Q: What does r2SCAN+D3(BJ) give for K2In2SiGe3O12 (P1)?
A: The direction-averaged optical dielectric constant is 3.185 and the n∞ (orientational average) is 1.785.

Task: estimate the PBEsol result for Mg2Zn2S3Te (Amm2) (-3.6% uniaxial strain along [010]) (remark: doubtful).
Answer: direction-averaged optical dielectric constant 5.755 and n∞ (orientational average) 2.399